Compound  Symmetry  Case  experiment  Theory  Remark  Result
tetragonal K2MnF4(001) slab  I4/mmm, #139  6.6 Å thin film  -  DFT-LDA  -  largest atomic spin magnetic moment 4.851 μB
trigonal Sn2SeS3  P-3m1, #164  atomically thin sheet, layer count 3  -  RPBE+D3  -  ionisation energy 6.34 eV
In3AlP4  Cm  -  -  DFT (PBE)  -  density 4.129 g/cm^3; mean NN distance 2.480 Å; mean nearest-neighbour (NN) distance of aluminum for a coordination number of 4 2.431 Å
monoclinic KO3Cl(010) slab  -  11.2 Å thin film  -  PBE0@PBE  -  CBM depth below vacuum 0.57 eV
dhcp Ag(0001) slab  -  16.3 Å thin film  Ag (Fm-3m): mean surface energy 1.14 J/m² (crystal-vapor)  SCC-DFTB (tight binding)  -  γ_surf 1.06 J/m2
orthorhombic Zr5ScGaTe2  Amm2, #38  -  -  PET-OMat-S (machine-learned potential)  -  transverse acoustic velocity vT in polycrystalline form 2.641 km s⁻¹; Debye temperature (elastic) 313.5 K
WSiC2  P3m1  neutral Si-on-C antisite (next to 1 Si and 3 W), 32-atom cell  -  DFT (PBE)  -  mean outward NN displacement Δr around the defect 0.345 Å; maximum change in position of a host atom 0.380 Å
monoclinic PbGeS3  P21/c, #14  atomically thin sheet, layer count 2  bulk PbGeS3 (monoclinic, P21/c): band gap 2.4 eV  rev-vdW-DF2  -  calculated bandgap 1.84 eV
rhombohedral Sb2Te3  R-3m, #166  +3% biaxial strain in the (0001) plane  unstrained Sb2Te3 (R-3m): band gap 0.3 eV (300 K)  PBE0@PBE  -  calculated largest energy gap near the Fermi level 0.626 eV
rhombohedral Ge2SiN4  R3m, #160  Cr_Ge (4-fold site), on 1 of 8 sublattice sites  -  DFT (PBEsol)  -  calculated largest energy gap near the Fermi level 0.290 eV; calculated HOMO-LUMO energy gap ΔEHL 0.290 eV
orthorhombic Co3NiSi8  Pmmm, #47  -  -  revTPSS  -  near-Fermi-level density of states (DOS, window half-width ≈ 0.4 eV) 0.251 states/eV per atom
CuInS2  P63/mmc  Ni substituting for Cu, 1 in 8  -  r2SCAN+rVV10  doubtful: it includes the strain energy of another functional's geometry  substitution energy E_sub 1.07 eV